First-principles data

PET-OMat-S (machine-learned potential) run on Y4BSe3 [Cmmm] finished: V/N = 23.1 Å3/atom
HISS run on Ag2YbSi2 (100) [I4/mmm], 6.2 Å thick finished: computed Eg = 0.00 eV
HSE run on OsCeSi3 (100) [I4mm], 8.3 Å thick finished: density of states within about 0.2 eV of the Fermi energy = 0.546 states/eV per atom
GGA-PBEsol run on AlCu3Ag4 [R3m] finished: second-order elastic constant C33 = 211.6 GPa, second-order elastic constant C44 = 35.99 GPa, Hill-averaged Poisson ratio = 0.352, polycrystalline longitudinal elastic wave velocity vl = 4.477 km s⁻¹, polycrystalline transverse sound velocity = 2.141 km s⁻¹, elastic-constant Debye temperature TD = 293.0 K
BEEF-vdW run on RhRuMgSi (110) [F-43m], 8.4 Å thick (remark: doubtful: it includes the strain energy of another functional's geometry) finished: surface formation energy = 1.78 J/m^2
HSE run on InGa2AlSb4 [P-42m], neutral Al vacancy, 32-atom cell finished: computed widest gap in the density of states around EF = 0.547 eV, computed E_gap (HOMO-LUMO) = 0.000 eV
r2SCAN+rVV10 run on WZrS3Se [Pm] finished: V/N = 20.6 Å3/atom
GGA-PBEsol run on Pt3Mo [P63/mmc] finished: second-order elastic constant C33 = 492.3 GPa, second-order elastic constant C44 = 89.60 GPa, Hill-averaged Poisson ratio = 0.331, polycrystalline longitudinal elastic wave velocity vl = 4.873 km s⁻¹, polycrystalline transverse sound velocity = 2.450 km s⁻¹, elastic-constant Debye temperature TD = 331.6 K
r²SCAN run on NbRuGe [P-6m2] finished: unit cell dimension a = 4.269 Å, c = 2.918 Å, calculated density = 9.612 g cm⁻³, mean nearest-neighbour distance = 2.598 Å, minimum interatomic distance = 2.465 Å
r²SCAN run on Cu3LaO4 [Pm-3n], substitutional Ag on the Cu site, 1 of 12 replaced finished: substitution energy E_sub = 0.47 eV
GGA-PBEsol run on BaSrPBr [R3m], (11-20) surface, 9.0 Å film finished: E_vac − E_CBM = 2.04 eV
GGA-PBEsol run on In5YLa4 (110) [P4/mmm], 10.8 Å thick finished: density of states within about 0.2 eV of the Fermi energy = 0.801 states/eV per atom
MACE-MPA-0+D3(BJ) (machine-learned potential) run on AlCuSeTe [Cc] finished: formation energy from the elements = -0.42 eV atom⁻¹
r2SCAN+D3(BJ) run on Ta4PtSnS12 [P-1] finished: V/N = 19.7 Å3/atom
r²SCAN run on Sc5Sb4S [I4/mmm] finished: V/N = 24.0 Å3/atom
r2SCAN+D3(BJ) run on α-TiCl3, sheet, 1 layer thick (remark: doubtful: the cells may be in different spin or electronic states, so their differences needn't come from the stated change) finished: maximum site-projected spin moment = 0.880 μ_B
PET-OMat-S (machine-learned potential) run on W3MoGeSi7 [Imm2], neutral W vacancy (next to 2 Ge and 8 Si), 36-atom cell, from the pure elements finished: defect formation energy = 3.04 eV
HSE run on Ru2SbAsS2 [P21] finished: V/N = 17.1 Å3/atom
GGA-PBEsol run on IrSrSi [P213] finished: Hill-averaged Poisson ratio = 0.411, polycrystalline longitudinal elastic wave velocity vl = 3.845 km s⁻¹, polycrystalline transverse sound velocity = 1.495 km s⁻¹, elastic-constant Debye temperature TD = 179.4 K
SCAN run on Y3PO3 [P-1], neutral O interstitial, 28-atom cell, from the pure elements (remark: doubtful: it includes the strain energy of another functional's geometry) finished: defect formation energy = -3.25 eV
HISS run on Sn2AlPt9 [P4/mmm], neutral Al-on-Sn antisite, 24-atom simulation cell finished: density of states within about 0.4 eV of the Fermi energy = 0.370 states/eV per atom
r2SCAN+SOC run on NiRhP [P31m], substitutional Se on the P site (3-fold site), 1 of 9 replaced (remark: doubtful: it includes the strain energy of another functional's geometry) finished: substitution energy E_sub = 1.48 eV
PET-OMAD-S (machine-learned potential) run on SrMg2In6 [Immm], neutral In vacancy (5-fold site), 36-atom cell, from the pure elements (remark: doubtful: a label or description may not fit the structure that was computed) finished: defect formation energy = 0.44 eV
HSE06+D3(BJ) run on Ti2Hf2S5Se3 [P3m1], substitutional Lu on the Hf site (site 1 of 2), 1 of 8 replaced (remark: doubtful: a missing or small moment may come from starting with too little spin, or none) finished: computed widest gap in the density of states around EF = 0.454 eV, computed E_gap (HOMO-LUMO) = 0.000 eV